Computed values

Formula & Space group & System & Functional & Remark & Result \\
\hline
O at an interstitial site in amorphous In-Ga oxide (In:Ga = 1:5 at. ratio) & - & charge -2, as an oxide ion, with O bonded to Ga at 1.89 Å, Ga at 1.92 Å, In at 2.02 Å & r²SCAN & a learned potential made the glass & highest harmonic wavenumber of the defect's atoms, with the host held 709 cm-1; Bader charge of that O -1.31 e \\
interstitial F atom beneath the Ru(101̄0) surface & - & least strongly bound atom of the F adlayer (10.1 nm⁻², 7 per cell), lowest-energy site at a depth of 2.15 to 4.3 Å, other adatoms remaining on the surface & rev-vdW-DF2 & this method missed its lab check on pure metals & energy relative to F on the surface 5.71 eV \\
4H-SiC & P63mc & interstitial C next to interstitial F, in its lowest form at each charge & HSE06 & not checked against measurements & lowest principal value of the elastic dipole (positive if it expands the crystal) (charge -2, Fermi level at the valence band top) 21.3 eV; middle principal value of the elastic dipole (positive if it expands the crystal) (charge -2, Fermi level at the valence band top) 24.4 eV; highest principal value of the elastic dipole (positive if it expands the crystal) (charge -2, Fermi level at the valence band top) 32.1 eV \\
first transition state in the aqueous cleavage of the Si-H bond of Si(OSiH3)2(SiH3)-H (a cluster model of silicon's native oxide) by water (helped by H3PO4) & - & 3 further explicit waters, etchant at 1 mol/L, associative path; at this point: Si-O forms and 2 H transfers & B3LYP-D4/C-PCM & - & Si-H distance (bond to the leaving group) 1.491 Å; magnitude of the imaginary frequency 618 cm-1; Si-O distance (forming bond) 1.824 Å; angle between the forming bond and the bond to the leaving group 86 degrees \\
Ga₂O₃ in the amorphous phase & - & O atom (bonded to 3 Ga; 2.84 Å from the defect) at interstitial H (charge -1; as H on metal; nearest metals Ga at 1.7 Å, Ga at 1.8 Å, Ga at 2.6 Å, Ga at 2.9 Å and Ga at 3.2 Å) & r²SCAN & such values missed their lab check; a learned potential made the glass; usually not the lowest form at this charge & quadrupole coupling C_Q of ¹⁷O 5.18 MHz; field-gradient asymmetry η 0.57 \\
substitutional Si on the S site in freestanding 1T-ZrS₂ monolayer & - & - & r2SCAN+rVV10 & one charge is never the lowest in HSE06 (negative U); such values missed their lab check & transition level above valence band (-1/-2) 1.61 eV; transition level below conduction band (-1/-2) -0.08 eV; transition level relative to the vacuum level (-1/-2) -5.19 eV \\
wurtzite gallium mononitride & P6₃mc, #186 & Al atom occupying a Ga lattice site paired with a Zn atom occupying a Ga lattice site, charge 0, spin 1/2, about C1 symmetry, nucleus: Ga with 4 N at 1.93 to 1.96 Å, 1.95 Å from the atom with the most spin, the 3rd highest in isotropic coupling's size of 3 such & HSE06 & the isotropic part lacks core polarization & principal ⁶⁹Ga hyperfine value (smallest in size) -86.0 MHz; principal ⁶⁹Ga hyperfine value (middle in size) -90.2 MHz; principal ⁶⁹Ga hyperfine value (largest in size) -90.7 MHz \\
hydroxylated (101) face of α-cristobalite SiO₂ with 4.9 OH nm⁻² present as single silanols & - & those unreacted O-H bonds that were held in place (1 per cell) around the step O-SiMe3* + BCl3 → O-BCl2* + SiMe3Cl (earlier: SiMe3(NMe2) binds at O-H and loses NMe2 as HNMe2), supercell cross-section 1.6 nm² & finite-field PBEsol & not checked against measurements; the product may have lower forms; each bond is taken as a local mode & summed infrared intensity of their stretches (after the step, field normal to the surface) 1 km/mol \\
molybdenite (moly disulfide) & P6₃/mmc, #194 & C atom occupying a S lattice site paired with a Cl atom occupying a S lattice site, 2H polytype, at the measured lattice, charge 0, C3v symmetry, local vibrational mode: the 2nd highest of 2 & GGA-PBEsol & - & harmonic wavenumber 599 cm-1 \\
reaction AlH(N(CH3)2)2* → Al(N(CH3)2)2* + H* on Al-terminated D023-ZrAl3(110) & - & - & r2SCAN+rVV10//rev-vdW-DF2 & this method puts whole depositions too far uphill & reaction energy (each species adsorbed separately) 0.25 eV \\
Si vacancy near the SiO₂/Si(111) interface & - & 4.7 Å into the Si from interface 2, at a site bonded to 4 Si & r²SCAN & one site in one model; the same calculation in HSE06 missed its lab check & effective correlation energy U (charge 0) 0.85 eV; effective correlation energy U (charge -1) 0.49 eV \\
zinc-blende ZnS(110) at 1 ML H₂S (one per top Zn), a third of it split into SH and H & - & surface S atom (bonded to Zn, and to W of the adsorbate; accepting 2 H bonds from S; 0.2 Å below the adsorbate-free surface's top heavy atom) beside the adsorbed product of the step S-H* + WF6 → S-WF5* + HF, at a coverage of 0.82/nm² & r2SCAN on r2SCAN+rVV10 geometries & the surface is metastable, as it has a lower form; the product may have lower forms; less sure, as electrons probably drifted into a level that the hole pulls down & Bader charge of S (with the core hole, counting its charge) -0.50 e \\